{"compound": "monoclinic C₇H₄O₆Ru", "space_group": "P2₁/c", "method": "r2SCAN+rVV10", "formation energy from the elements [eV per atom]": -0.59}
{"compound": "tetragonal AlFeV", "space_group": "I4mm", "method": "r2SCAN", "mean local plus induced spin moment per V atom [Bohr magnetons]": 0.92, "mean local plus induced spin moment per Fe atom [Bohr magnetons]": 1.6}